Calculated properties

- MgAgAs [P4/nmm, no. 129]: r2SCAN meta-GGA density of states within about 0.4 eV of the Fermi level 0.059 states/eV per atom
- Pt2In3 [P-3m1, no. 164]: r2SCAN meta-GGA density of states within about 0.4 eV of the Fermi level 0.228 states/eV per atom
- Nb2S [P4/nmm, no. 129]: HSE06+D3(BJ) density of states within about 0.4 eV of the Fermi level 0.420 states/eV per atom
- TaWRh4Ni2 [Amm2], 3 + 3 superlattice: r2SCAN meta-GGA density of states within about 0.4 eV of the Fermi level 0.624 states/eV per atom
- PbCu2O3 [Pmmn, no. 59]: TM density of states within about 0.4 eV of the Fermi level 0.338 states/eV per atom
- Ta2Zn3Pt3 [Pmm2, no. 25], 1:1 superlattice: GGA-PBEsol density of states within about 0.4 eV of the Fermi level 0.523 states/eV per atom
- ordered AgSbTe0.5Se0.5 [P21/c, no. 14], 2:2 superlattice: MS-PBEl density of states within about 0.4 eV of the Fermi level 0.106 states/eV per atom
- body-centered cubic Ag: DFT-LDA density of states within about 0.4 eV of the Fermi level 0.265 states/eV per atom
- HfRh2AsP [P-3m1, no. 164], 2:2 superlattice: GGA-PBEsol density of states within about 0.4 eV of the Fermi level 0.506 states/eV per atom
- α′-Ag3In [Pm-3m]: DFT-LDA density of states within about 0.4 eV of the Fermi level 0.307 states/eV per atom
- TaNbCr3Co [P2/c, no. 13], 2:2 superlattice: r2SCAN meta-GGA density of states within about 0.4 eV of the Fermi level 0.888 states/eV per atom, spin polarisation near the Fermi level -4.71 %, largest spin moment on one atom 1.443 μB
- HfPdRuCu [P4/mmm, no. 123], 2:2 superlattice: TM density of states within about 0.4 eV of the Fermi level 0.477 states/eV per atom
- MgHfZrPd [P4mm, no. 99]: GGA-PBEsol density of states within about 0.4 eV of the Fermi level 0.585 states/eV per atom
- Y3Ru2Cd [P4/mmm, no. 123]: GGA-PBEsol (remark: doubtful: the average over energy may be far from the value at the Fermi level itself, and can even change the other way) density of states within about 0.4 eV of the Fermi level 0.593 states/eV per atom
- Ti2CuAl2 [I4mm]: GGA-PBEsol density of states within about 0.4 eV of the Fermi level 0.699 states/eV per atom
- ordered Mg0.5Zn0.5PbBi2 [P4/mmm, no. 123], 1:1 superlattice: PBEsol+D3(BJ) density of states within about 0.4 eV of the Fermi level 0.505 states/eV per atom
- WPtRhCo [Ama2, no. 40], 1:1 superlattice: HISS density of states within about 0.4 eV of the Fermi level 0.442 states/eV per atom, spin polarisation near the Fermi level 4.09 %, largest spin moment on one atom 2.187 μB
- Hf2Ir3 [I4/mmm]: GGA-PBEsol density of states within about 0.4 eV of the Fermi level 0.763 states/eV per atom
- CrCoCuIn [P4/nmm, no. 129], 1:1 superlattice: BEEF-vdW density of states within about 0.4 eV of the Fermi level 0.820 states/eV per atom, spin polarisation near the Fermi level 38.55 %, largest spin moment on one atom 2.916 μB
- Zr2Pd4ZnGa [P-3m1, no. 164], 1:1 superlattice: DFT-LDA density of states within about 0.4 eV of the Fermi level 0.588 states/eV per atom
- BaSrCaMg [Pm, no. 6], 2:2 superlattice: r2SCAN meta-GGA density of states within about 0.4 eV of the Fermi level 1.105 states/eV per atom, shear modulus (Hill average) 7.50 GPa, Young's modulus (Hill average) 19.25 GPa, Poisson's ratio (Hill average) 0.283, longitudinal speed of sound in a polycrystal 3.071 km/s, transverse speed of sound in a polycrystal 1.690 km/s
- VFe2Ni2 [C2/m]: vdW-DF2 (remark: not the ground state; doubtful) density of states within about 0.4 eV of the Fermi level 1.313 states/eV per atom, spin polarisation near the Fermi level -9.32 %, largest spin moment on one atom 1.616 μB
- AgLaPdPtAl2 [P2/c], 2 + 2 superlattice: optB88-vdW density of states within about 0.4 eV of the Fermi level 0.528 states/eV per atom
- AgHgGa2O4 [P-6m2, no. 187]: HSE06 hybrid DFT density of states within about 0.4 eV of the Fermi level 0.178 states/eV per atom